Computed values

Within harmonic free energies on rev-vdW-DF2, an atomic fluorine overlayer on the Ni/Si-terminated (010) surface of NiSi (b < a < c setting) (supercell area of 1.16 nm²) (remark: not checked against measurements; rough, and ignores reactions; a lower bound, as no denser layer was counted) is found to have an equilibrium coverage at 200 °C and 10 Pa F2 of 14.7 per nm², an equilibrium coverage at 300 °C and 10 Pa F2 of 14.7 per nm² and an equilibrium coverage at 400 °C and 10 Pa F2 of 14.7 per nm².
Within HISS, near-interface oxygen vacancy in a-Al2O3/a-SiO2 (6.1 Å into the amorphous SiO2 from interface 1, total charge 0, reaction: among the atoms of Si-Si + H2, a step that breaks H-H and forms Si-H and Si-H) (remark: one path at one site in one model; may include a change elsewhere in the stack; not checked against measurements) is found to have a formation energy of the initial state from the neutral site and gas-phase H2 of 0.00 eV and a ΔEFS vs. neutral site + H2(g) of -3.25 eV.
Within r2SCAN-D4//ωB97X-D3(BJ), cleavage of the NbCl2–Cl bond in gas-phase NbCl3 (remark: not checked against measurements) is found to have a bond strength (BDE, 0 K) of 4.39 eV.
the ionizing collision of an electron with a free PtH molecule yielding Pt + H⁺ + 2e was studied in PBE0-D3(BJ)//ωB97X-D3(BJ) (remark: not checked against measurements; a ground state's spin is unsure), where its Eth (thermochemical, 0 K) equals 17.02 eV.